Simulation summary

At the LC-ωPBE level, clausthalite (PbSe) (+4.5% [110]/[001] shear strain) shows a theoretical direct band gap of 4.231 eV. In the lab, unstrained PbSe (rocksalt, Fm-3m) shows a smallest direct gap of 0.29 eV (300 K, direct).
According to PBEsol, HgZnMg<sub>4</sub>O<sub>6</sub> (space group C2/m, No. 12) has a bulk modulus K of 153 GPa.